Computed values

Task: estimate the HSE06 on r2SCAN+rVV10 geometries result for a free-standing (110) film of 2 cation layers cut from tetragonal (P42/nmc) HfO2 (indexed on a 3.6 × 3.6 × 5.2 Å cell, in-plane lattice relaxed, with areas as cut, bare, held to its symmetry) (remark: not checked against measurements; the film left that phase as it relaxed, and what it became depends on the search; the k-mesh can miss a band edge).
Answer: mean ionization potential (IP) of the top and bottom surfaces 6.66 eV, electron affinity E<sub>vac</sub> − E<sub>C</sub> (avg. of both sides) 3.17 eV and computed band gap (counting any surface states) 3.49 eV

Q: What does r2SCAN+rVV10 give for an unsupported 6-cation-layer (010) slab cleaved from ferroelectric o-Hf<sub>0.5</sub>Zr<sub>0.5</sub>O<sub>2</sub> (Pca21) (c is the polar axis, cation planes alternate between Hf and Zr, 1×2 surface unit cell, nothing adsorbed) (remark: the same calculation in HSE06 missed its lab check; it may have no barrier to the lower form; only metastable; the k-mesh can miss a band edge)?
A: The ionisation energy I from bulk E<sub>v</sub> (mean of top and bottom faces) is 7.73 eV.

Q: What does one-shot HSE06 on r2SCAN+rVV10 orbitals and geometries give for an unsupported (011) nanosheet comprising 8 cationic layers of m-ZrO<sub>2</sub> (P21/c) (1 O replaced by 2 F apiece on each surface per 38 Å² cell) (remark: not checked against measurements; the k-mesh can miss a band edge)?
A: The mean ionization potential (IP) of the top and bottom surfaces is 8.95 eV, the electron affinity E<sub>vac</sub> − E<sub>C</sub> (avg. of both sides) is 3.51 eV and the computed band gap (counting any surface states) is 5.44 eV.

Task: estimate the one-shot HSE06 on r2SCAN+rVV10 orbitals and geometries result for anatase TiO<sub>2</sub> (101) (bulk I41/amd, free-standing slab, 4 cation layers) ((2×1) surface cell of 39 Å², 2 HCl adsorbed per side) (remark: this method missed its lab check; sensitive to the arrangement of H; the k-mesh can miss a band edge).
Answer: ionisation energy I from bulk E<sub>v</sub> (mean of top and bottom faces) 9.15 eV

Task: estimate the one-shot HSE06 on r2SCAN+rVV10 orbitals and geometries result for an unsupported monoclinic θ-Al<sub>2</sub>O<sub>3</sub>(001) film (C2/m, 6 cation layers) (indices defined for lattice constants 11.8, 2.9, 5.6 Å, nothing adsorbed) (remark: this method missed its lab check; it may have no barrier to the lower form; only metastable; the k-mesh can miss a band edge).
Answer: ionisation energy I from bulk E<sub>v</sub> (mean of top and bottom faces) 9.00 eV